## β-ZrF4(100) decorated with a single ZrF4 unit, reaction ZrH* + F* + SiH4(g) → ZrH2* + SiH3F(g) at the added Zr atom (originally bonded to 6 F), periodic surface cell, 1.54 nm² in area
HSE06-D3(BJ)//r²SCAN+rVV10 results
remark: not checked against measurements
ΔE of ligand uptake: 0.71 eV

## α-AlF3(01-12) at the hexacoordinated surface site, reaction Al* + F* + HCOOH(g) → Al(HCOO)* + HF(g) at a top Al atom (originally bonded to 6 F), periodic surface cell, 1.92 nm² in area
r²SCAN+rVV10 results
remark: not checked against measurements
ΔE of ligand uptake: -1.12 eV

## pristine amorphous Al2O3 surface, reaction AlCl3* + pyridine(g) → AlCl3(py)* (py = pyridine) at a top Al atom (originally bonded to 3 O), periodic surface cell, 1.11 nm² in area
HSE06-D3(BJ)//r²SCAN+rVV10 results
remark: not checked against measurements; a state may be metastable; one patch of a glass that a learned potential made
ΔE of ligand uptake: -1.13 eV

## fluorinated monoclinic HfO2(-111), with 18.3 F per nm², reaction Hf(acac)2* + F* + Sn(acac)2(g) → Hf(acac)3* + SnF(acac)(g) at a top Hf atom (originally bonded to 6 F; already out on the surface, 6.3 Å from its lattice site), in a rebuilt form of the surface, 1.31 nm² cell
RPBE//r²SCAN+rVV10 results
remark: not checked against measurements; crowded by its periodic images; the surface has many rebuilt forms, and lower ones may exist; the surface is metastable, as it has a lower form
ΔE of ligand uptake: 0.42 eV

## (10-14) MnCl2 surface, reaction Mn(PF3)* + PF3(g) → Mn(PF3)2* at a top Mn atom (originally bonded to 5 Cl), periodic surface cell, 1.58 nm² in area
ωB97M-V//r²SCAN+rVV10 results
remark: not checked against measurements; a state may be metastable
ΔE of ligand uptake: 0.47 eV

## fivefold site of GaF3(01-12), reaction GaH* + F* + H2(g) → GaH2* + HF(g) at a top Ga atom (originally bonded to 5 F), periodic surface cell, 2.01 nm² in area
HSE06-D3(BJ)//r²SCAN+rVV10 results
remark: not checked against measurements; a state may be metastable
ΔE of ligand uptake: 1.21 eV